Computed values

| compound | symmetry | functional | remark | result |
|---|---|---|---|---|
| Cu2ZnSiO4 | C2/m, No. 12 | DFT-PBEsol | doubtful | direction-averaged hole mass m_h (harmonic mean) 2.078 m_e |
| ordered Mg0.75Hg0.25Se0.5Te0.5 | R3m, No. 160 | DFT-PBEsol | - | direction-averaged hole mass m_h (harmonic mean) 0.172 m_e; arithmetic mean of the Voigt and Reuss shear moduli 13.49 GPa; polycrystalline Young's modulus (Hill) 36.55 GPa; c11 64.74 GPa; c12 33.29 GPa |